Computed values

Crystal & Space group & System & Theory & Remark & Result \\
\hline
NaBaHfBiO6 & F-43m & -1.5% uniaxial strain along [110] & CHGNet 0.3.0 (machine-learned potential) & - & energy difference ΔE with respect to the unstrained lattice -0.426 meV/atom; uniaxial stress (tension positive) -1.844 GPa \\
VNbS4 & - & freestanding sheet, +1% biaxial strain in its plane & GGA-PBEsol & doubtful & energy difference ΔE with respect to the unstrained lattice -2.099 meV/atom; mean in-plane 2D stress (positive = tensile) 0.987 N/m \\
Zn2SeTe & R3m & +2.4% biaxial strain in the (0001) plane & PET-MAD-S 1.6 (machine-learned potential) & - & energy difference ΔE with respect to the unstrained lattice 9.982 meV/atom; avg. in-plane stress (+ = tension) 2.479 GPa \\
3C-SiC & F-43m & +2.4% uniaxial strain along [110] & PBEsol+D3(BJ) & - & energy difference ΔE with respect to the unstrained lattice 8.105 meV/atom; uniaxial stress (tension positive) 10.36 GPa \\
wolframite NiWO4 & - & -2.4% uniaxial strain along [100] & CHGNet 0.3.0 (machine-learned potential) & - & energy difference ΔE with respect to the unstrained lattice 1.895 meV/atom; uniaxial stress (tension positive) -2.105 GPa \\
Bi2Te3 & R-3m & +1% biaxial strain in the (0001) plane & PBE+D3 & - & energy difference ΔE with respect to the unstrained lattice 1.419 meV/atom; avg. in-plane stress (+ = tension) 0.645 GPa \\
hexagonal BN & - & +0.5% biaxial strain in the (0001) plane & rev-vdW-DF2 & - & energy difference ΔE with respect to the unstrained lattice 1.394 meV/atom; avg. in-plane stress (+ = tension) 5.275 GPa \\
TiO2(B) & C2/m & +0.75% uniaxial strain along [010] & Buckingham (force field) & - & energy difference ΔE with respect to the unstrained lattice 0.615 meV/atom; uniaxial stress (tension positive) 2.181 GPa \\
ordered In0.5Al0.5As0.5Sb0.5 & P3m1 & -0.75% biaxial strain in the (10-10) plane & LDA & - & energy difference ΔE with respect to the unstrained lattice 1.122 meV/atom; avg. in-plane stress (+ = tension) -0.872 GPa \\
Co3NiSi8 & Pmmm & +3% biaxial strain in the (001) plane & GFN1-xTB (tight binding) & - & energy difference ΔE with respect to the unstrained lattice 13.96 meV/atom; avg. in-plane stress (+ = tension) 4.415 GPa \\
Ga5Al3N8 & Cm & +2.4% biaxial strain in the (001) plane, other dimensions held & MACE-MPA-0 (machine-learned potential) & - & energy difference ΔE with respect to the unstrained lattice 16.90 meV/atom; avg. in-plane stress (+ = tension) 9.627 GPa \\
ordered Ge0.5Si2.5N4 & Pm & -1% uniaxial strain along [100] & PET-OMat-S (machine-learned potential) & - & energy difference ΔE with respect to the unstrained lattice 0.981 meV/atom; uniaxial stress (tension positive) -2.810 GPa \\
La2NiS4 & I4/mmm & -3% uniaxial strain along [001] & MACE-MPA-0 (machine-learned potential) & - & energy difference ΔE with respect to the unstrained lattice 8.227 meV/atom; uniaxial stress (tension positive) -3.772 GPa \\
α-CsSnI3 & - & +1.2% uniaxial strain along [111] & GGA-PBEsol & - & energy difference ΔE with respect to the unstrained lattice 0.234 meV/atom; uniaxial stress (tension positive) 0.137 GPa \\
Na4CuPdF8 & P-1 & +0.8% biaxial strain in the (100) plane & MACE-MPA-0 (machine-learned potential) & - & energy difference ΔE with respect to the unstrained lattice 0.287 meV/atom; avg. in-plane stress (+ = tension) 0.413 GPa \\
Co2NiSi6 & P-3m1 & +2.4% uniaxial strain along [0001], other dimensions held & MACE-MPA-0 (machine-learned potential) & - & energy difference ΔE with respect to the unstrained lattice 7.046 meV/atom; uniaxial stress (tension positive) 6.761 GPa \\